Computed values

## Cs1 O4 Os1 Rb1 (I-4)
DFT-LDA results
volume: 24.0 Å3/atom

## Cs4HgP2 (R-3m)
DFT-LDA results
me*: 0.29 mₑ

## C2 Ga1 Ta4 Zn1(11-20) surface (P-6m2), 7.7 Å thin film
DFT (PBEsol) results
E_vac − EF: 3.85 eV

## Al1 As4 Ga1 In1 Sb1 (I-4)
PET-OMat-S+D3(BJ) (machine-learned potential) results
elastic stiffness c11: 55.23 GPa
elastic stiffness c12: 47.57 GPa
elastic stiffness c13: 47.01 GPa
elastic stiffness c33: 82.45 GPa
elastic stiffness c44: -44.30 GPa
max. Γ phonon freq. (computed cell): 316.0 cm^-1